r2SCAN+rVV10 predicts that a free-standing (111) film of 5 cation layers cut from non-polar orthorhombic (Pbcn) ZrO2 (indexed on a 5.0 × 5.6 × 5.2 Å cell, with 4 H2O taken up on each face per 48 Å² cell) (remark: not checked against measurements; the Pbcn crystal isn't quite a minimum; some molecules are loosely bound and turn easily; sensitive to the arrangement of H; the k-mesh can miss a band edge) has an Eea relative to the bulk conduction-band edge (mean of both sides) of 2.11 eV.